Task: estimate the WC result for In2AlGaS4 (space group P1) (remark: doubtful: it includes the strain energy of another functional's geometry).
Answer: enthalpy of formation -0.66 eV per atom

Q: What does r²SCAN give for double perovskite Sr2AlNbO6?
A: The enthalpy of formation is -3.35 eV per atom.

Q: What does MACE-MPA-0 (machine-learned potential) give for CsKNaP (space group P-3m1)?
A: The enthalpy of formation is -0.26 eV per atom.

Task: estimate the PET-OMat-S (machine-learned potential) result for B5N4As (space group Imm2).
Answer: enthalpy of formation -0.58 eV per atom

Q: What does r²SCAN+D3(BJ)-ATM give for MgSiO3 (space group Ibam) (remark: doubtful: it includes the strain energy of another functional's geometry)?
A: The enthalpy of formation is -3.02 eV per atom.
Experimentally, MgSiO3 (enstatite, Pbca) has a formation enthalpy of -1549 kJ/mol, or -3.2109 eV/atom (298 K).

Q: What does SevenNet-l3i5+D3(BJ) (machine-learned potential) give for LuScO2BrCl (space group Pmm2)?
A: The enthalpy of formation is -3.06 eV per atom.

Task: estimate the LDA result for CsKH2I4 (space group I422) (remark: doubtful: it includes the strain energy of another functional's geometry).
Answer: enthalpy of formation -1.05 eV per atom

Q: What does PET-MAD-S 1.6 (machine-learned potential) give for Zn3Cd3SeTe5 (space group P3m1)?
A: The enthalpy of formation is -0.58 eV per atom.

Task: estimate the HSE06 result for BaSrGa2 (space group P4/mmm) (remark: doubtful: it includes the strain energy of another functional's geometry).
Answer: enthalpy of formation -0.33 eV per atom

Q: What does AM05 give for InB3N2Sb2 (space group P-4m2) (remark: doubtful: it includes the strain energy of another functional's geometry)?
A: The enthalpy of formation is 0.57 eV per atom.

Q: What does SevenNet-0 (machine-learned potential) give for Ge2AlTaO6 (space group Pmm2)?
A: The enthalpy of formation is -2.10 eV per atom.

Q: What does SCAN give for Cu3ZnN (space group Pm-3m) (remark: doubtful: it includes the strain energy of another functional's geometry)?
A: The enthalpy of formation is 0.31 eV per atom.

Task: estimate the r²SCAN+SOC result for HfZrRu2Sn2 (space group P-4m2).
Answer: enthalpy of formation -0.37 eV per atom

Task: estimate the r²SCAN result for NaHTe (space group P21/m).
Answer: enthalpy of formation -0.49 eV per atom

Task: estimate the WC result for BeMg3S4 (space group Cm) (remark: doubtful: it includes the strain energy of another functional's geometry).
Answer: enthalpy of formation -1.30 eV per atom

Task: estimate the r²SCAN result for HfZrIn (space group I4mm).
Answer: enthalpy of formation -0.26 eV per atom

Task: estimate the r²SCAN+D3(BJ)-ATM result for Zr3HfN4 (space group Pmm2).
Answer: enthalpy of formation -1.95 eV per atom

Q: What does PBEsol give for Mo2Ru (space group I4/mmm)?
A: The enthalpy of formation is 0.23 eV per atom.

Task: estimate the LDA result for Sr2CuGa (space group R3m) (remark: doubtful: it includes the strain energy of another functional's geometry).
Answer: enthalpy of formation -0.23 eV per atom

Q: What does PBEsol give for ZrSc3Au4 (space group I4mm)?
A: The enthalpy of formation is -0.61 eV per atom.

Task: estimate the PBEsol result for Mg2Mn2SiGe (space group Imma) (remark: not the ground state).
Answer: enthalpy of formation -0.24 eV per atom

Task: estimate the PBEsol result for MgAg2PbS4 (space group P-42m).
Answer: enthalpy of formation -0.41 eV per atom

Task: estimate the r²SCAN+D3(BJ) result for AgAlGeSe3S (space group P1) (remark: doubtful: it includes the strain energy of another functional's geometry).
Answer: enthalpy of formation -0.59 eV per atom

Task: estimate the LDA result for ilmenite-type CaSnO3 (remark: doubtful: it includes the strain energy of another functional's geometry).
Answer: enthalpy of formation -2.66 eV per atom

Q: What does LDA give for BaAg2Br8 (space group I422) (remark: doubtful: it includes the strain energy of another functional's geometry)?
A: The enthalpy of formation is -0.96 eV per atom.

Task: estimate the AM05 result for VAg3Au (space group Cmcm) (remark: not the ground state; doubtful: it includes the strain energy of another functional's geometry).
Answer: enthalpy of formation 0.17 eV per atom

Q: What does HSE06+D3(BJ) give for HfSnSe4 (space group P2/m)?
A: The enthalpy of formation is -0.93 eV per atom.

Q: What does PET-OMat-S (machine-learned potential) give for Hf3Al2B4 (space group R32)?
A: The enthalpy of formation is -0.51 eV per atom.

Q: What does HSE06 give for Y3InO (space group Pm-3m) (remark: doubtful: it includes the strain energy of another functional's geometry)?
A: The enthalpy of formation is -1.50 eV per atom.

Q: What does r²SCAN give for Mg2Cd2ZnSe5 (space group I-4m2)?
A: The enthalpy of formation is -1.05 eV per atom.

Task: estimate the AM05 result for TiCoSi (space group P-62m).
Answer: enthalpy of formation -0.88 eV per atom

Q: What does r²SCAN+D3(BJ) give for ErHBr2 (space group P63/mmc)?
A: The enthalpy of formation is -1.70 eV per atom.